compound & space group & system & experiment & functional & remark & heat of formation [eV atom⁻¹] \\
\hline
ordered WS₁.₅Se₀.₅ & - & sheet & - & PET-OMat-S (machine-learned potential) & - & -0.76 \\
LaScAl2O6 & P4/mmm & - & - & MACE-MPA-0+D3(BJ) (machine-learned potential) & - & -3.34 \\
CaBaHf2O6 & Amm2 & - & - & PBE & doubtful: it includes the strain energy of another functional's geometry & -3.28 \\
monoclinic Ge₂Ga₂Te₅ & Cm, no. 8 & - & - & r²SCAN & doubtful: it includes the strain energy of another functional's geometry & -0.10 \\
PdPtNi6 & P4/mmm & - & - & WC & doubtful: it includes the strain energy of another functional's geometry & 0.00 \\
orthorhombic TiHfMg₄S₈ & P222₁, no. 17 & - & - & MACE-MPA-0+D3(BJ) (machine-learned potential) & - & -1.50 \\
orthorhombic ordered Ba₀.₇₅Sr₀.₂₅Si₂ & Cmmm, no. 65 & - & - & PBE & doubtful: it includes the strain energy of another functional's geometry & -0.25 \\
LaSc2LuO6 & R32 & - & - & PBE & - & -3.48 \\
orthorhombic ordered WSe₀.₅Te₁.₅ & Imm2, no. 44 & ordered Imm2 structure with 36% unlike-atom pairs & - & r²SCAN+rVV10 & doubtful: it includes the strain energy of another functional's geometry & -0.19 \\
cubic AlGe₂TaO₆ & Fm-3m, no. 225 & - & - & LDA & - & -2.26 \\
NbTeSe & - & sheet & - & MACE-MPA-0 (machine-learned potential) & - & -0.68 \\
orthorhombic TaLaPb₂O₆ & Pmm2, no. 25 & - & - & rev-vdW-DF2 & - & -2.42 \\
tetragonal TlCsClBr & P4mm, no. 99 & - & - & PBE+rVV10L & doubtful: it includes the strain energy of another functional's geometry & -1.49 \\
Ge2N2O & Cmc21 & - & - & MACE-MPA-0 (machine-learned potential) & - & -0.64 \\
monoclinic AlCuSSe & Cc, no. 9 & - & - & SevenNet-0 (machine-learned potential) & - & -0.73 \\
tetragonal Pb₂NCl & P-4m2, no. 115 & - & - & PET-OMat-S (machine-learned potential) & - & -0.02 \\
tetragonal V₄HfN₅ & I4/m, no. 87 & - & - & LAK & - & -1.27 \\
orthorhombic ZrHf₃C₃N & Pmmm, no. 47 & - & - & r²SCAN & - & -1.42 \\
tetragonal Zr₂SrPbO₆ & P4/mmm, no. 123 & - & - & PBEsol & - & -2.94 \\
cubic TaK₂AsO₆ & Fm-3m, no. 225 & - & - & MACE-MPA-0 (machine-learned potential) & - & -2.10 \\
orthorhombic SnHgSTe & Amm2, no. 38 & - & - & MS2 & doubtful: it includes the strain energy of another functional's geometry & -0.16 \\
rock-salt SrS & Fm-3m, no. 225 & - & formation enthalpy -452.3 kJ/mol (298 K) & PBEsol & - & -2.19 \\
rhombohedral BiAuTeSe & R3m, no. 160 & - & - & PBE & - & -0.11 \\
Zn4ZrGeSi2N8 & P1 & - & - & PW91 & doubtful: it includes the strain energy of another functional's geometry & -0.64 \\
hexagonal PdCoMn₂ & P-6m2, no. 187 & - & - & rSCAN & not the ground state; doubtful: it includes the strain energy of another functional's geometry & -0.10 \\
cubic Al₂CuRh & Fm-3m, no. 225 & - & - & optB88-vdW & - & -0.61 \\
rhombohedral ZrCu₂SiO₆ & R3, no. 146 & - & - & MACE-MPA-0 (machine-learned potential) & - & -1.98 \\
monoclinic LaMg₄NaP₄ & P2/m, no. 10 & - & - & PET-OMat-S+D3(BJ) (machine-learned potential) & - & -0.87 \\
orthorhombic PtLa & Cmcm, no. 63 & - & formation enthalpy -199 kJ/mol (298 K, high temperature calorimetry) & r²SCAN & doubtful: it includes the strain energy of another functional's geometry & -1.29 \\
trigonal GeBi₂Ga₂Se₇ & P-3m1, no. 164 & - & - & PBE & doubtful: it includes the strain energy of another functional's geometry & -0.34 \\
rhombohedral GaNi₂Ti₂P & R3m, no. 160 & - & - & r²SCAN & - & -0.79 \\
tetragonal HfGeSi₂O₈ & I-4m2, no. 119 & - & - & LDA & doubtful: it includes the strain energy of another functional's geometry & -2.90 \\